Calculated properties

ZrGeSi₂O₈ (P2/m) by DFT-PBE → reciprocal of the direction-averaged inverse hole effective mass 1.623 m_0
Sc₂Ga (P6₃/mmc) by DFT (r2SCAN) → density of electronic states g(E) within roughly 0.2 eV on either side of the Fermi level 1.293 states/eV per atom
WSSe, two-dimensional crystal, uniaxial strain of +0.75% parallel to the shortest primitive vector by DFT-PBEsol (remark: doubtful) → electron affinity 3.3 eV
Mg₃CdZn₂S₆ (P3m1) by revPBE (remark: doubtful: it includes the strain energy of another functional's geometry) → formation energy from the elements -1.0 eV atom⁻¹
Hf₄CoCu (C2/m), +0.75% uniaxial strain parallel to [010] by MACE-MPA-0 (machine-learned potential) → atomic volume 18 Å3/atom
Ba₂SrHf₃O₉ (P4/mmm) by SCAN → calculated minimum direct band gap 4.383 eV
NiCu₃ (Cmmm), at 4.5 GPa by DFT-PBEsol → density of electronic states g(E) within roughly 0.2 eV on either side of the Fermi level 0.497 states/eV per atom, ⟨vF⟩ 5.566 10⁵ m/s
In₆P₅As (C222), biaxial ε∥ = +1%, (001) plane by DFT-PBEsol → a-axis length 5.969 Å, b lattice parameter 17.89 Å, lattice constant c 5.845 Å, mass density 4.887 g/cm³, mean nearest-neighbor separation 2.559 Å, minimum first-shell distance around In 2.553 Å